formula  space group  method  result
Pu$_{2}$ThRb$_{3}$Te$_{6}$  C2/m, monoclinic  r2SCAN+rVV10  electrons per atom (filled shells, Rb 4p) 6.0; band centre from the Fermi level (filled shells, Rb 4p) -12.58 eV; electrons per atom (filled shells, Th 6d) 2.4; electrons per atom (filled shells, Th 5f) 0.6; band centre from the Fermi level (filled shells, Th 5f) -2.53 eV; electrons per atom (filled shells, Pu 6d) 1.8
Ga$_{2}$CuY$_{8}$  C2/m, monoclinic  r2SCAN  electrons per atom (filled shells, Ga 4p) 2.6; band centre from the Fermi level (filled shells, Ga 4p) -1.73 eV